Calculated properties

## KAg23S8F8 [P1]
DFT (r2SCAN) results
net magnetic moment μ: 0.00 μB per atom

## cubic YCu(210) [Pm-3m]
DFT (r2SCAN) results
surface energy per unit area: 1.38 J m-2

## orthorhombic AlTa₂O₆ [Cmmm]
DFT (r2SCAN) results
calculated energy band gap: 0.42 eV

## monoclinic La₂Sn₂O₇ (lanthanum stannate) [P2₁/c]
r2SCAN+rVV10 results
net magnetic moment μ: 0.00 μB per atom

## hexagonal NbW₇Se₁₆ [P-6m2]
r2SCAN+rVV10 results
volume: 20.8 A^3/atom

## orthorhombic Ca₃MgO₄ [Cmmm], vanadium-for-Mg substitution
the study of a defect in HSE06 (with r2SCAN's lattice and size correction) results
HSE06 donor ionization energy: 2.57 eV
deepest defect level from the nearest band edge (HSE06): 2.57 eV

## orthorhombic SrFe₂O(PO₄)₂ [Pnma]
r2SCAN+U results
G: 39 GPa
elastic modulus: 103 GPa

## orthorhombic Lu₄TiN₅ [Immm]
DFT (r2SCAN) results
remark: 100% if the elements aren't told apart
relative area of the most exposed facet family in the Wulff construction: 68 %

## rhombohedral Pt₅Cu₃ [R-3m]
DFT (r2SCAN) results
formation energy per atom: -0.16 eV per atom

## monoclinic Cu₂CdSiSeS₃(001) [Cm]
HSE06, as a correction to r2SCAN+rVV10 results
HSE06 E_vac − E_VBM at the most stable surface: 5.55 eV
EA (HSE06): 3.41 eV

## hexagonal Co₃Ir [P-6m2]
DFT (r2SCAN) results
D_calc: 12.84 g/cm3
energy above the convex hull of competing phases: 63 meV/atom
cohesive energy of the solid: 5.26 eV per atom
density of states at the Fermi energy: 0.82 per eV per atom

## hexagonal Sc₂AsS(10-13) [P6₃/mmc]
DFT (r2SCAN) results
surface energy per unit area: 1.15 J m-2